DFT results

Compound & Symmetry & System & Method & Remark & Result \\
\hline
methylated amorphous SiO2 (a model of SiOCH), with 2.8 Si-CH3 and 1.4 OH per nm² & - & H2O adsorbed on a full inhibitor layer of butylphosphonic acid (bound by BuPO3H2 + OH* → PC4H10O3* + H2O; 0.7 per nm²), 1.45 nm² cell & r2SCAN+rVV10 & this method missed its lab check on layers' densities and losses; one patch of a glass that a learned potential made; the slab may have a lower form & adsorption energy for molecular (undissociated) adsorption, negative if favourable -0.56 eV \\
model native oxide of W: a-WO$_{3}$, 4.1 OH nm⁻² & - & reaction O-H* + Si(nPr)(OMe)3 → O-Si(nPr)(OMe)2* + MeOH (Si(nPr)(OMe)3 = trimethoxy(propyl)silane), 10 Pa gas pressure, 1.46 nm² cell & transition-state theory on r2SCAN+rVV10 & not checked against measurements; an upper limit; one patch of a glass that a learned potential made & Arrhenius activation energy for desorption of the gaseous product at 250 °C 0.86 eV; base-10 logarithm of the Arrhenius A factor for release of the gaseous product from the surface, in s⁻¹, at 250 °C 17.6; decadic logarithm of the rate constant for release of the gaseous product from the surface in s⁻¹ at 250 °C 9.3 \\
pseudomorphic V film on Cu(111) & - & 3 ML thick & r2SCAN+rVV10 & - & WF 5.50 eV; d$_{min}$ between first-ML atoms and substrate Cu 2.62 Å; Bader charge q per atom, first atomic layer 0.21 e; magnitude of the Hirshfeld spin moment per top-layer atom 0.00 Bohr magnetons; top-layer d-band center, ε$_{d}$ − E$_{F}$ 0.74 eV \\
polar orthorhombic HfO$_{2}$ (space group Pca2_1) with 6.25% of the cations replaced by La and 6.25% by Ta & - & zero stress, one Hf$_{28}$La$_{2}$Ta$_{2}$O$_{64}$ SQS supercell, coherent switching path through the t-phase & LDA & not checked against measurements & polarisation switching barrier 54.4 meV per formula unit; end-point energy difference of the switching path (final minus initial) at fixed dopant arrangement -5.9 meV per formula unit; spontaneous polarisation along c, taken as half the switched charge 54.7 μC/cm² \\
thermally activated (plasma-free) ALD of RhAl on RhAl(110) exposing both Al and Rh, exposures in the order Rh(CH$_{2}$CHCH$_{2}$)(CO)$_{2}$, AlI$_{3}$, H$_{2}$ & - & doses: 10 Pa for 2 s then 100 Pa for 10 s then 100 Pa for 10 s, with 5 s purges & a mean-field microkinetic model on r2SCAN+rVV10//rev-vdW-DF2 (worse than guessing on published processes) & this model missed its lab check; the model has no sink for the precursor's carbon, so any that stays limits growth; no sign that the precursor is stable & maximum deposition temperature within the ALD window, scanned from 50 to 400 °C 400 °C \\
amorphous HfO$_{2}$ film surface with an areal OH density of 6.7/nm² & - & hexanethiol adsorbed, 1.19 nm² supercell & ωB97M-V//r2SCAN+rVV10 & not checked against measurements; one patch of a glass that a learned potential made & adsorption energy for molecular (undissociated) adsorption, negative if favourable -1.33 eV \\
freestanding ZrO$_{2}$ membrane with (201) faces and 7 cation layers, derived from the antipolar orthorhombic Pbca polymorph & - & hkl relative to a 10.1 Å × 5.3 Å × 5.1 Å cell, unpassivated & one-shot HSE06 on r2SCAN+rVV10 orbitals and geometries & not checked against measurements & E$_{surf}$ (mean of both faces) 1.43 J m-2; total energy relative to the bulk m-phase (P21/c) 535.4 meV per cation; parent bulk phase energy with the monoclinic (P21/c) bulk set to zero 54.5 meV per cation \\
Si$_{2}$H$_{6}$* → 2 SiH$_{3}$* on the Ru/Si-terminated (110) surface of CsCl-type RuSi & - & - & harmonic transition-state theory on rev-vdW-DF2 & this method missed its lab check on barriers; an adsorbate has partly split; it probably has a faster way to split & lg(k$_{fwd}$/s⁻¹) at 200 °C 3.7; lg(k$_{fwd}$/s⁻¹) at 300 °C 5.4; lg(k$_{fwd}$/s⁻¹) at 400 °C 6.7 \\
the reaction CH2CH2OH* → CH2CHOH* + H* on W(110) & - & - & r2SCAN+rVV10//rev-vdW-DF2 & not checked against measurements & reaction energy with each species adsorbed separately -0.77 eV \\
gaseous BaMe & - & name: methylbarium & binary-encounter-Bethe (BEB) theory on Hartree-Fock orbitals with an ωB97M-V threshold & not checked against measurements; too low, as an outer core shell is left out & peak value of the total electron ionisation cross-section Q$_{ion}$ 11.0 Å²; electron ionization (EI) cross-section peak energy 36 eV \\
the Mo-terminated A15 Mo3Al(001) / 7 atomic planes of Ta-terminated rock-salt TaN(111) / Mo-terminated A15 Mo3Al(001) junction & - & listed from the bottom up, matched at 5:15:5 surface cells, strained by up to 2.1%, each crystal's close-packed rows turned from the last one's by 13° then 13° & r2SCAN & an idealized interface; a lower structure may exist & interlayer spacing at the TaN/top Mo$_{3}$Al interface 1.84 Å; min. N-Mo interatomic distance, TaN/Mo$_{3}$Al (top interface) 3.34 Å; min. Ta-Al interatomic distance, TaN/Mo$_{3}$Al (top interface) 2.74 Å; min. Ta-Mo interatomic distance, TaN/Mo$_{3}$Al (top interface) 2.40 Å \\
gas-phase reaction SiCl3(NEt2) → SiHCl3 + EtN=CHMe & - & - & r2SCAN-D4//PBE0-D3(BJ) & not checked against measurements & ΔH$_{rxn}$ at 298 K 146.8 kJ/mol \\
the gas-phase reaction AlMe(OMe)2 → Al(OMe)2 + Me & - & - & PBE0-D3(BJ) & not checked against measurements & bond dissociation enthalpy at 298 K 340.3 kJ/mol; ΔrS(298 K, 1 bar) 150 J/(mol K) \\
the gas-phase ligand exchange AlCl3 + SiH(CH3)3 → AlHCl2 + SiCl(CH3)3 & - & - & ωB97X-D3(BJ) & - & Al-H distance (new bond, first product) 1.56 Å; MBO(Al–H) for the new bond in the first product 0.96; Hirshfeld partial charge on the Al atom of the first product 0.54 e; Si–Cl internuclear separation for the new bond in the second-listed product 2.08 Å; Mayer bond order of the second product's new silicon–chlorine bond 1.09; Si Hirshfeld charge (product 2) 0.39 e \\
gas-phase dissociative electron attachment e⁻ + CF3COMe → CF3 + CH3CO⁻ & - & parent molecule: 1,1,1-trifluoroacetone & ωB97M-V//ωB97X-D3(BJ) & not checked against measurements & thermodynamic threshold (T = 0 K) 3.25 eV \\
clean Mo(110) & - & reaction Ru(tmm)(CO)3 → C7H5O3Ru* + H* (by C-H scission; Ru(tmm)(CO)3 = tricarbonyl(trimethylenemethane)ruthenium) at a full inhibitor layer of acetic acid (bound by AcOH → C2H3O* + O* + ½ H2; 3.9 per nm²), less one molecule per cell,, 10 Pa gas pressure, 1.54 nm² cell & transition-state theory on optB88-vdW//r2SCAN+rVV10 & not checked against measurements; no path to this product was searched; with estimated vibrations & log10 of the backward rate constant (s⁻¹) at 250 °C 4.4 \\
reaction Rh(C2H4)2(Cp)* → Rh(cyclo[CCHCHCHCH])(C2H4)2* + H* on Rh(111) precovered with 5.7 NH per nm² & - & surface cell area 1.57 nm² & harmonic transition-state theory on rev-vdW-DF2 & this method missed its lab check on clean surfaces' barriers; any barrier to entering the layer is left out; may be too fast, as any rise to the separated fragments isn't counted & log10 of the reactive uptake coefficient at 300 °C, excluding site blocking by the layer -3.5 \\
clean Si(100)-p(2×2) surface with asymmetric dimers & - & Si atom (in Cl3Si; bonded to 3 Cl, and to Si of the surface) of reacted SiCl4 (split into Cl3Si (on Si) and Cl (on Si)), at a coverage of 0.85/nm² & PBEsol ΔSCF on r2SCAN+rVV10 geometries & not checked against measurements; other products may be lower & Si 2p3/2 binding energy shift relative to Si bonded to 4 Cl in gas-phase SiCl$_{4}$ -2.82 eV \\
MgO & Fm-3m & Os on Mg's site, in its lowest form at each charge & HSE06 & the supercell may bias an open shell's anisotropy; not checked against measurements & ε(+1/0) − E$_{VBM}$ at ΔV/V = -1.5% (hydrostatic) 3.537 eV; ε(+1/0) − E$_{VBM}$ at ΔV/V = +1.5% (hydrostatic) 3.553 eV; charge transition level ε(+1/0) relative to the VBM at -2% biaxial strain in the (001) plane, most favorable defect orientation 3.515 eV; charge transition level ε(+1/0) relative to the VBM at +2% biaxial strain in the (001) plane, most favorable defect orientation 3.553 eV; (+1/0) charge transition level above the VBM at -1% strain under uniaxial stress along [110], most favorable defect orientation 3.514 eV; (+1/0) charge transition level above the VBM at +1% strain under uniaxial stress along [110], most favorable defect orientation 3.506 eV \\
alpha-Al2O3 & R-3c & As on Al's site, charge -1, spin 1/2, about C3 symmetry, nucleus: As with 3 O at 1.98 Å, part of the defect and with the most spin & PBEsol on HSE06 geometries & the isotropic part lacks core polarization; in a test radical the isotropic part was over 25% off the all-electron value & isotropic hyperfine coupling to arsenic-75 -195 MHz; ⁷⁵As anisotropic hyperfine constant b (A∥ = a + 2b) 309 MHz \\
HfZrO4 & Pc & vacancy of O next to a vacancy of Zr, polar orthorhombic phase, Hf and Zr in alternate (001) planes, charge -3, spin 1/2, on the O site with 1 Hf and 2 Zr at a mean 2.11 Å, about C1 symmetry, nucleus: Hf with 6 O at 2.02 to 2.22 Å, 3.53 Å from the atom with the most spin & DD-PBE0 on HSE06 geometries & the isotropic part lacks core polarization & isotropic hyperfine coupling constant of ¹⁷⁷Hf 193 MHz; b(¹⁷⁷Hf) in A∥ = a + 2b 9.92 MHz \\
gas-phase dissociative electron attachment e⁻ + Zr(MeCp)2Me(OMe) → Zr(MeCp)2(OMe)⁻ + CH3 & - & - & r2SCAN-D4//ωB97X-D3(BJ) & not checked against measurements & thermodynamic threshold (T = 0 K) 2.18 eV \\
amorphous Si2N2O & - & reaction Si-O + H2O → Si-OH + H-O of one molecule with one Si-O bond, at one 1.67 Å bond picked for a low product, with the attacked Si bonded to 2 O and 2 N, and the leaving O to 2 Si at an angle of 89° to the bond & r2SCAN on r2SCAN+rVV10 geometries & the same calculation in r2SCAN+rVV10 missed its lab check on reaction energies; a learned potential made the glass; other bonds change too & energy change on reaction, starting from the free gas and the gas-free glass (negative when favoured) -0.66 eV \\
isolated Mn atom on substrate-free 1H-WSe$_{2}$ single layer with a same-side Se vacancy pair on nearest-neighbour sites of the upper face & - & - & HSE06+rVV10 on r2SCAN+rVV10 geometries & the same calculation in r2SCAN+rVV10 missed its lab check & binding strength at the deepest site, measured from the isolated atom (positive if bound) 3.05 eV; E$_{TS}$ (through-sheet penetration, free atom = 0) 0.54 eV; energy of the lowest-energy site referenced to the adatom on the pristine sheet -2.78 eV; energy at the top of the pass-through path measured from the adatom state on the pristine monolayer 0.81 eV \\
gaseous (SiF3)2O & - & name: hexafluorodisiloxane & r2SCAN-D4//ωB97X-D3(BJ) & this method's mean absolute error is over its lab check's limit; the ion is at best metastable & EA_adiab 0.12 eV \\
MeCHO adsorbed on Ru(0001), with a quarter layer of O in hcp hollows (2×2) & - & intact molecule, surface coverage 0.99 nm^-2 & rev-vdW-DF2 & not checked against measurements & E$_{ads}$ (negative for stable adsorption) -1.04 eV \\
electron-induced loss of a singly charged chlorine cation from gas-phase TaCl$_{3}$Br$_{2}$ leaving neutral TaCl$_{2}$Br$_{2}$ and 2 free electrons & - & - & r2SCAN-D4//ωB97X-D3(BJ) & not checked against measurements & thermodynamic threshold (T = 0 K) 16.76 eV \\
O vacancy near the interface of HfO$_{2}$/SiO$_{2}$ on Si(110) & - & 1.2 Å into the amorphous SiO2 from interface 1, the upper (110) face of Si against SiO2, total charge 0, reaction: Si-Si + H2 → Si-H + H-Si & r2SCAN+rVV10 & one path at one site in one model; not checked against measurements & E$_{IS}$ relative to neutral site + H$_{2}$(g) 0.38 eV; TS energy referenced to the separated reactants, neutral site and gas-phase H$_{2}$ 1.72 eV; FS energy referenced to the separated reactants, neutral site and gas-phase H$_{2}$ -0.83 eV \\
decomposition of adsorbed CH$_{3}$N(C)CH$_{2}$ to adsorbed CH$_{3}$NC and adsorbed CH$_{2}$ on Al/Co-terminated CoAl(110) & - & - & harmonic transition-state theory on RPBE//rev-vdW-DF2 & the program warned about an electronic state & lg(k$_{fwd}$/s⁻¹) at 200 °C 3.8; lg(k$_{fwd}$/s⁻¹) at 300 °C 5.4; lg(k$_{fwd}$/s⁻¹) at 400 °C 6.6; 300 °C reverse rate constant per site at unit coverages, log10(k/s⁻¹) 1.7 \\
clean Ge(100)-p(2×2) surface with asymmetric dimers & - & Si atom (in Cl2HSi; bonded to H and 2 Cl, and to Ge of the surface) of reacted SiHCl3 (split into Cl2HSi (on Ge) and Cl (on Ge)), at a coverage of 0.78/nm² & r2SCAN+rVV10 & other products may be lower & r(Si-H) 1.48 Å; shortest Si–Cl bond length 2.06 Å; longest Si–Cl bond length 2.07 Å; silicon–germanium bond distance to the surface 2.36 Å; vertical distance above the highest heavy atom of the adsorbate-free surface 1.7 Å \\
β-trisilicon tetranitride & - & nearest-neighbor H$_\text{i}$–C$_\text{Si}$ pair, charge -3, C1 symmetry, atom: the defect's H, with 1 C as neighbours & r2SCAN & further local modes may be missing & single-atom spring constant k$_{max}$ along the stiffest direction with all other atoms clamped 36.3 eV/Å²; self-force constant along the middle principal axis with the rest of the lattice frozen 7.03 eV/Å²; self-force constant along the softest principal axis with the rest of the lattice frozen 5.26 eV/Å²; decrease in harmonic zero-point energy on replacing hydrogen with deuterium 101 meV \\
*CH$_{3}$CH(CH$_{2}$)CH$_{3}$ → *CH$_{3}$CH(CH)CH$_{3}$ + *H on the Al/Ni-terminated NiAl(110) facet & - & - & harmonic transition-state theory on optB88-vdW//rev-vdW-DF2 & the same calculation in rev-vdW-DF2 missed its lab check on barriers & lg(k$_{fwd}$/s⁻¹) at 200 °C 5.2; lg(k$_{fwd}$/s⁻¹) at 300 °C 6.6; lg(k$_{fwd}$/s⁻¹) at 400 °C 7.5; 300 °C reverse rate constant per site at unit coverages, log10(k/s⁻¹) 9.0 \\